Cu2PbPAs (P4mm) | LDA | mean atomic volume 19.8 Å3/atom